Calculated properties

clean (100)-oriented TiN surface, reaction [C4H9S]* + Ru(dmbd)(CO)3 → [C4H9S]Ru(dmbd)(CO)2* + CO (Ru(dmbd)(CO)3 = tricarbonyl(2,3-dimethylbutadiene)ruthenium) at a full inhibitor layer of butanethiol (bound by BuSH → C4H9S* + ½ H2; 5.6 per nm²), less one molecule per cell,, surface cell area 1.78 nm², p = 10 Pa
functional: transition-state theory on rev-vdW-DF2//r2SCAN+rVV10
remark: not checked against measurements; from a constrained structure, not a true saddle; the reference layer relaxed to a lower form; with estimated vibrations
log10 of the reaction probability per collision (250 °C): -32.9

gas-phase ligand exchange Ti(N(CH3)2)4 + Si2H6 → TiH(N(CH3)2)3 + CH3N(CH3)SiH2SiH3
functional: transition-state theory with Eckart tunneling on ωB97M-V//ωB97X-D3(BJ)
remark: not checked against measurements
log10 of the reaction probability per collision (100 °C, high-pressure limit): -13.0
log10 of the reaction probability per collision (200 °C, high-pressure limit): -11.6
log10 of the reaction probability per collision (300 °C, high-pressure limit): -10.6
log10 of the reaction probability per collision (400 °C, high-pressure limit): -9.9

TiCl4 + N2H4 → Ti(NH2NH)Cl3 + HCl (gas-phase protonolysis)
functional: transition-state theory with Eckart tunneling on ωB97M-V//ωB97X-D3(BJ)
remark: this method missed its lab check on rates
log10 of the reaction probability per collision (100 °C, high-pressure limit): -6.7
log10 of the reaction probability per collision (200 °C, high-pressure limit): -6.3
log10 of the reaction probability per collision (300 °C, high-pressure limit): -6.1
log10 of the reaction probability per collision (400 °C, high-pressure limit): -5.9

gas-phase formation of HfH(CH3O)3 and AlH2(CH3O) from Hf(CH3O)4 and AlH3 via ligand exchange
functional: transition-state theory with Eckart tunneling on ωB97M-V//ωB97X-D3(BJ)
remark: not checked against measurements; in ωB97M-V at 300 °C it's limited by the products' separation, so only an upper bound; overstated, as the saddle lies below the reactants; the pair may be trapped as a complex
log10 of the reaction probability per collision (100 °C, high-pressure limit): -1.4
log10 of the reaction probability per collision (200 °C, high-pressure limit): -0.7
log10 of the reaction probability per collision (300 °C, high-pressure limit): -0.4
log10 of the reaction probability per collision (400 °C, high-pressure limit): -0.2

gas-phase oxidative addition Mo(CH2CHCH2)Cp(CO) + CH3CH2I → Mo(CH2CHCH2)(C2H5)CpI(CO)
functional: transition-state theory with Eckart tunneling on ωB97M-V//ωB97X-D3(BJ)
remark: this method missed its lab check on rates; may be far slower at low pressure; backside and radical paths weren't searched
log10 of the reaction probability per collision (100 °C, high-pressure limit): -16.8
log10 of the reaction probability per collision (200 °C, high-pressure limit): -14.7
log10 of the reaction probability per collision (300 °C, high-pressure limit): -13.2
log10 of the reaction probability per collision (400 °C, high-pressure limit): -12.2

gas-phase silylation Ni(CH2CHCH2)Cp + SiH2Cl2 → Ni(SiHCl2)Cp + CH3CHCH2
functional: transition-state theory with Eckart tunneling on ωB97M-V//ωB97X-D3(BJ)
remark: not checked against measurements; part of the path wasn't followed, so the barrier may be higher
log10 of the reaction probability per collision (100 °C, high-pressure limit): -13.2
log10 of the reaction probability per collision (200 °C, high-pressure limit): -11.6
log10 of the reaction probability per collision (300 °C, high-pressure limit): -10.5
log10 of the reaction probability per collision (400 °C, high-pressure limit): -9.8

the gas-phase ligand exchange HfCl4 + Zn(C2H5)2 → Hf(C2H5)Cl3 + Zn(C2H5)Cl
functional: transition-state theory with Eckart tunneling on ωB97M-V//ωB97X-D3(BJ)
remark: not checked against measurements; part of the path wasn't followed, so the barrier may be higher; overstated, as the saddle lies below the reactants
log10 of the reaction probability per collision (100 °C, high-pressure limit): -3.3
log10 of the reaction probability per collision (200 °C, high-pressure limit): -3.9
log10 of the reaction probability per collision (300 °C, high-pressure limit): -4.3
log10 of the reaction probability per collision (400 °C, high-pressure limit): -4.5

the gas-phase ligand exchange Si(CH3)3(N(CH3)2) + Zn(C2H5)2 → Si(CH2CH3)(CH3)2(N(CH3)2) + Zn(C2H5)(CH3)
functional: transition-state theory with Eckart tunneling on ωB97M-V//ωB97X-D3(BJ)
remark: not checked against measurements
log10 of the reaction probability per collision (100 °C, high-pressure limit): -29.8
log10 of the reaction probability per collision (200 °C, high-pressure limit): -25.3
log10 of the reaction probability per collision (300 °C, high-pressure limit): -22.3
log10 of the reaction probability per collision (400 °C, high-pressure limit): -20.2

gas-phase insertion Pt(CH3)2(cod) + SiCl2 → Pt(SiCl2CH3)(CH3)(cod), cod: 1,5-cyclooctadiene
functional: transition-state theory with Eckart tunneling on ωB97M-V//ωB97X-D3(BJ)
remark: this method missed its lab check on rates; overstated, as the saddle lies below the reactants; may be far slower at low pressure
log10 of the reaction probability per collision (100 °C, high-pressure limit): -0.8
log10 of the reaction probability per collision (200 °C, high-pressure limit): -2.0
log10 of the reaction probability per collision (300 °C, high-pressure limit): -2.8
log10 of the reaction probability per collision (400 °C, high-pressure limit): -3.4

the gas-phase reaction Hf(CH3O)3Cp + cyclo[OSiH2OSiH2OSiH2] → Hf(OSiH2OSiH2OSiH2OCH3)(CH3O)2Cp, second reactant: a molecular model of a siloxane ring of three Si; surface modeled: silica
functional: transition-state theory with Eckart tunneling on ωB97M-V//ωB97X-D3(BJ)
remark: not checked against measurements; overstated, as the saddle lies below the reactants
log10 of the reaction probability per collision (100 °C, high-pressure limit): -2.6
log10 of the reaction probability per collision (200 °C, high-pressure limit): -3.7
log10 of the reaction probability per collision (300 °C, high-pressure limit): -4.3
log10 of the reaction probability per collision (400 °C, high-pressure limit): -4.7

the gas-phase reaction MoOCl4 + SiF(OH)(OSiH3)2 → MoO(OSiF(OSiH3)2)Cl3 + HCl, second reactant: a molecular model of a silanol beside a fluoride; surface modeled: silica
functional: transition-state theory with Eckart tunneling on ωB97M-V//ωB97X-D3(BJ)
remark: not checked against measurements
log10 of the reaction probability per collision (100 °C, high-pressure limit): -8.8
log10 of the reaction probability per collision (200 °C, high-pressure limit): -8.6
log10 of the reaction probability per collision (300 °C, high-pressure limit): -8.4
log10 of the reaction probability per collision (400 °C, high-pressure limit): -8.2

amorphous SiO2 with 4.1×10¹⁴ OH/cm², reaction [C4H9O3P]H* + Hf(NMe2)4 → [C4H9O3P]Hf(NMe2)3* + HNMe2 (Hf(NMe2)4 = tetrakis(dimethylamido)hafnium) at a full inhibitor layer of butylphosphonic acid (bound by BuPO3H2 + OH* → PC4H10O3* + H2O; 3.4 per nm²), less one molecule per cell,, surface cell area 1.45 nm², p = 10 Pa
functional: transition-state theory on rev-vdW-DF2//r2SCAN+rVV10
remark: not checked against measurements; an upper limit; one patch of a glass that a learned potential made; the slab has a lower form; with estimated vibrations
log10 of the reaction probability per collision (250 °C): 0.0

bare W(110), reaction SiH3(NSi2H6) → SiH2(NSi2H6)* + H* at a full inhibitor layer of aniline (bound by aniline → C6H6N* + ½ H2; 2.0 per nm²), 1.48 nm² cell, gas at 10 Pa
functional: transition-state theory on rev-vdW-DF2//r2SCAN+rVV10
remark: not checked against measurements; from a constrained structure, not a true saddle; with estimated vibrations
log10 of the reaction probability per collision (250 °C): 0.0

gas-phase oxidative addition Ir(EtCp) + H2O → IrH(EtCp)(OH)
functional: transition-state theory with Eckart tunneling on ωB97M-V//ωB97X-D3(BJ)
remark: this method missed its lab check on rates; needs a change of spin, so may be far slower; overstated, as the saddle lies below the reactants; may be far slower at low pressure; strong spin-orbit coupling is left out
log10 of the reaction probability per collision (100 °C, singlet path, high-pressure limit): 0.0
log10 of the reaction probability per collision (200 °C, singlet path, high-pressure limit): -0.2
log10 of the reaction probability per collision (300 °C, singlet path, high-pressure limit): -0.8
log10 of the reaction probability per collision (400 °C, singlet path, high-pressure limit): -1.3

a-HfO2 with 6.7 F/nm², reaction F* + BuSH → SBu* + HF (BuSH = butanethiol), surface cell area 1.19 nm², p = 10 Pa
functional: transition-state theory on ωB97M-V//r2SCAN+rVV10
remark: r2SCAN+rVV10 missed its lab check on sticking probabilities; one patch of a glass that a learned potential made; the slab has a lower form
log10 of the reaction probability per collision (250 °C): -7.7

hydroxylated monoclinic ZrO2(-111), with 4.5 bridging OH per nm², reaction [C4H9S]* + MoO2Cl2 → Cl* + [C4H9S]MoO2Cl at a full inhibitor layer of butanethiol (bound by BuSH + OH* → C4H9S* + H2O; 3.0 per nm²), less one molecule per cell,, 1.33 nm² cell, gas at 10 Pa
functional: transition-state theory on ωB97M-V//r2SCAN+rVV10
remark: not checked against measurements; no saddle was found; the products lie above the transition state; with estimated vibrations
log10 of the reaction probability per collision (400 °C): -0.2

HfI3 + CH3I abstraction channel of the gas-phase HfI4 + CH3 reaction
functional: transition-state theory with Eckart tunneling on ωB97M-V//ωB97X-D3(BJ)
remark: not checked against measurements; in ωB97M-V at 300 °C it's limited by the products' separation, so only an upper bound; part of the path wasn't followed, so the barrier may be higher; strong spin-orbit coupling is left out
log10 of the reaction probability per collision (100 °C, high-pressure limit): -13.6
log10 of the reaction probability per collision (200 °C, high-pressure limit): -10.5
log10 of the reaction probability per collision (300 °C, high-pressure limit): -8.7
log10 of the reaction probability per collision (400 °C, high-pressure limit): -7.7

(0001)-oriented hexagonal La2O3 with a hydroxyl-terminated surface carrying 10.0 OH sites per nm², reaction OH* + aniline → NHPh* + H2O, surface cell area 1.20 nm², p = 10 Pa
functional: transition-state theory on r2SCAN+rVV10
remark: this method missed its lab check on sticking probabilities; the slab has a lower form; the surface has many forms, and lower ones may exist
log10 of the reaction probability per collision (250 °C): -6.9

gas-phase protolysis Ru(C2H5)Cp(CO)2 + H2O2 → Ru(OOH)Cp(CO)2 + C2H6
functional: transition-state theory with Eckart tunneling on ωB97M-V//ωB97X-D3(BJ)
remark: this method missed its lab check on rates
log10 of the reaction probability per collision (100 °C, high-pressure limit): -32.2
log10 of the reaction probability per collision (200 °C, high-pressure limit): -26.6
log10 of the reaction probability per collision (300 °C, high-pressure limit): -22.8
log10 of the reaction probability per collision (400 °C, high-pressure limit): -20.2

bare Mo(110) slab, reaction MoCl5 → MoCl4* + Cl* at a full inhibitor layer of ethanol (bound by EtOH → C2H5O* + ½ H2; 5.9 per nm²), surface cell area 1.54 nm², p = 10 Pa
functional: transition-state theory on rev-vdW-DF2//r2SCAN+rVV10
remark: not checked against measurements; an upper limit; the inhibitors move aside, over an unknown barrier; with estimated vibrations
log10 of the reaction probability per collision (400 °C): 0.0

the gas-phase ligand exchange Si(CH3)3(N(CH3)2) + AlH3 → SiH(CH3)2(N(CH3)2) + AlH2(CH3)
functional: transition-state theory with Eckart tunneling on ωB97M-V//ωB97X-D3(BJ)
remark: not checked against measurements
log10 of the reaction probability per collision (100 °C, high-pressure limit): -16.5
log10 of the reaction probability per collision (200 °C, high-pressure limit): -14.3
log10 of the reaction probability per collision (300 °C, high-pressure limit): -12.9
log10 of the reaction probability per collision (400 °C, high-pressure limit): -11.9

gas-phase abstraction Pt(acac)2 + H → Pt(CH3C(O)CHC(CH2)O)(acac) + H2, acac: acetylacetonate
functional: transition-state theory with Eckart tunneling on ωB97M-V//ωB97X-D3(BJ)
remark: not checked against measurements
log10 of the reaction probability per collision (100 °C, high-pressure limit): -5.6
log10 of the reaction probability per collision (200 °C, high-pressure limit): -4.8
log10 of the reaction probability per collision (300 °C, high-pressure limit): -4.3
log10 of the reaction probability per collision (400 °C, high-pressure limit): -3.9

bare Ru(0001) slab, reaction Al(iBu)3 → AlC4H9* + C4H9* + C4H9* (in which further bonds part too; Al(iBu)3 = triisobutylaluminium), surface cell area 1.57 nm², p = 10 Pa
functional: transition-state theory on rev-vdW-DF2//r2SCAN+rVV10
remark: this method missed its lab check on sticking probabilities; an upper limit; no saddle was found
log10 of the reaction probability per collision (250 °C): 0.0

amorphous Al2O3 with 7.2 OH per nm², reaction Mo(CO)6 → Mo(CO)5* + CO at a full inhibitor layer of iodoethane (bound by EtI + H* → C2H5* + HI; 4.5 per nm²), 1.11 nm² cell, gas at 10 Pa
functional: transition-state theory on optB88-vdW//r2SCAN+rVV10
remark: not checked against measurements; no saddle was found; one patch of a glass that a learned potential made; the products lie above the transition state; the slab has a lower form; with estimated vibrations
log10 of the reaction probability per collision (250 °C): -17.9